{"compound": "SiO2(101) (α-cristobalite, single SiOH: 4.9 nm⁻²)", "system": "In atom (in C4H10InO3; bonded to O and C, and to 2 O of the surface) of the adsorbed product of the step O-InEt2* + O3 → O-InEt(OOOEt)* (earlier: InEt3 binds at O-H and loses Et as C2H6), at a coverage of 0.61/nm²", "method": "HSE06 ΔSCF on r2SCAN+rVV10 geometries", "remark": "not checked against measurements; the product may have lower forms", "core-level In 3d5/2 binding-energy shift (relative to In bonded to 3 C in gaseous InEt3) [eV]": 0.85}
{"compound": "pristine Ir(111)", "system": "In atom (bonded to 3 Cl, and to Ir of the surface) of intact adsorbed InCl3, at a coverage of 0.98/nm²", "method": "RPBE ΔSCF on r2SCAN+rVV10 geometries", "remark": "not checked against measurements; at best metastable, as a reacted form is lower", "core-level In 3d5/2 binding-energy shift (relative to In bonded to 3 Cl in gaseous InCl3, after adding the adsorbate-free surface's work function) [eV]": -3.66}
{"compound": "uncovered (111) face of In2O3 in its bixbyite form", "system": "surface In atom (bonded to 4 O, and to 2 F of the adsorbate; 1.0 Å below the adsorbate-free surface's top heavy atom) beside reacted WF6 (split into F5W (on In and O) and F (on In)), at a coverage of 0.56/nm²", "method": "HSE06 ΔSCF on r2SCAN+rVV10 geometries", "remark": "its lab check passed, but had no case like this; other products may be lower", "core-level In 3d5/2 binding-energy shift (relative to the substrate's own line) [eV]": 0.45}